Calculated properties

[r2SCAN+rVV10] CoPdNi2Ge4 (Pm), -3.6% biaxial strain in the (001) plane, other dimensions held: mean density of states in a window of roughly ±0.2 eV centred on EF = 0.277 states/eV per atom
[DFT-PBE] hexagonal VMoN2 (P-6m2), under biaxial strain of +2% in the (0001) plane, other dimensions fixed: mean density of states in a window of roughly ±0.2 eV centred on EF = 0.597 states/eV per atom, elastic strain energy = 16.38 meV atom⁻¹, average in-plane stress (tensile positive) = 13.68 GPa
[DFT-PBEsol] orthorhombic RhPtCuAl3 (Pmmm): mean density of states in a window of roughly ±0.2 eV centred on EF = 0.360 states/eV per atom
[DFT-PBE] potarite (PdHg) (P4/mmm): mean density of states in a window of roughly ±0.2 eV centred on EF = 0.282 states/eV per atom, ⟨vF⟩ = 9.368 10⁵ m/s
[DFT-PBEsol] orthorhombic Sn (Imma), under biaxial strain of -4.5% in the (001) plane, other dimensions fixed: mean density of states in a window of roughly ±0.2 eV centred on EF = 0.403 states/eV per atom, ⟨vF⟩ = 13.57 10⁵ m/s, average in-plane stress (tensile positive) = -8.328 GPa
[DFT-r2SCAN] tetragonal Sr2FeNbO6 (P4/mmm), cell parameters taken from Ba2FeNbO6: mean density of states in a window of roughly ±0.2 eV centred on EF = 0.145 states/eV per atom, spin polarization near EF = -60.16 %, max. atomic spin moment ms = 4.030 μ_B
[DFT-PBEsol] rhombohedral PdCo (R-3m): mean density of states in a window of roughly ±0.2 eV centred on EF = 1.160 states/eV per atom, ⟨vF⟩ = 3.403 10⁵ m/s, spin polarization near EF = -74.62 %, max. atomic spin moment ms = 1.966 μ_B; vs observed: PdCo (phase not stated): ordered moment 2 μB (for Co, neutron diffraction)
[DFT-r2SCAN] orthorhombic Ta2NbSi6 (C222), uniaxial ε_[010] = +2.4%, ε⊥ = 0: mean density of states in a window of roughly ±0.2 eV centred on EF = 0.319 states/eV per atom
[DFT-r2SCAN] bcc Sr, under biaxial strain of +1.6% in the (001) plane, other dimensions fixed: mean density of states in a window of roughly ±0.2 eV centred on EF = 1.290 states/eV per atom
[DFT (LDA)] HfNbVSi6 (P2): mean density of states in a window of roughly ±0.2 eV centred on EF = 0.279 states/eV per atom
[DFT-PBE] rhombohedral Si2C3 (R3m), at 3 GPa: mean density of states in a window of roughly ±0.2 eV centred on EF = 0.072 states/eV per atom
[DFT-PBEsol] FeNiB2 (Pmn21), +2% biaxial strain in the (001) plane, other dimensions held (remark: doubtful): mean density of states in a window of roughly ±0.2 eV centred on EF = 0.311 states/eV per atom, elastic strain energy = 12.61 meV atom⁻¹
[DFT (LDA)] Pt3TeSe5 (P3m1), +2.4% biaxial strain in the (0001) plane (remark: doubtful): mean density of states in a window of roughly ±0.2 eV centred on EF = 0.365 states/eV per atom
[rSCAN] trigonal ordered W0.5Mo0.5N (P-3m1), biaxially strained by +0.5% in the (0001) plane: mean density of states in a window of roughly ±0.2 eV centred on EF = 0.423 states/eV per atom, ⟨vF⟩ = 7.574 10⁵ m/s
[DFT-r2SCAN] orthorhombic Fe3CoPdNi (Amm2): mean density of states in a window of roughly ±0.2 eV centred on EF = 0.801 states/eV per atom, spin polarization near EF = -65.81 %, max. atomic spin moment ms = 3.056 μ_B
[rev-vdW-DF2] hexagonal WCrP2Cl2 (P-6m2), at 1 GPa: mean density of states in a window of roughly ±0.2 eV centred on EF = 0.824 states/eV per atom
[DFT-PBE] Heusler Ni2MnGe: mean density of states in a window of roughly ±0.2 eV centred on EF = 0.672 states/eV per atom, ⟨vF⟩ = 4.079 10⁵ m/s, spin polarization near EF = -23.88 %, max. atomic spin moment ms = 3.434 μ_B
[PW91] AlB2-type TaB2: mean density of states in a window of roughly ±0.2 eV centred on EF = 0.339 states/eV per atom, ⟨vF⟩ = 8.727 10⁵ m/s
[optB88-vdW] orthorhombic IrRh (Pmmm), uniaxial [001] strain of -1%: mean density of states in a window of roughly ±0.2 eV centred on EF = 1.135 states/eV per atom
[WC] NbAl2 (P6/mmm): mean density of states in a window of roughly ±0.2 eV centred on EF = 0.581 states/eV per atom, ⟨vF⟩ = 4.255 10⁵ m/s
[DFT-PBEsol] monoclinic NiPdGeSi (Pm), biaxially strained by +1% in the (100) plane: mean density of states in a window of roughly ±0.2 eV centred on EF = 0.271 states/eV per atom, elastic strain energy = 2.090 meV atom⁻¹, average in-plane stress (tensile positive) = 2.326 GPa
[DFT (LDA)] Pt3S2Se4 (Cm): mean density of states in a window of roughly ±0.2 eV centred on EF = 0.199 states/eV per atom
[DFT-r2SCAN] tetragonal TiNiSi2 (P4/mmm), biaxially strained by -3% in the (001) plane: mean density of states in a window of roughly ±0.2 eV centred on EF = 0.484 states/eV per atom, elastic strain energy = 24.15 meV atom⁻¹, average in-plane stress (tensile positive) = -11.01 GPa
[rev-vdW-DF2] Ge2SbGaTe5 (P3m1), +1.5% biaxial strain in the (0001) plane (remark: doubtful): mean density of states in a window of roughly ±0.2 eV centred on EF = 0.258 states/eV per atom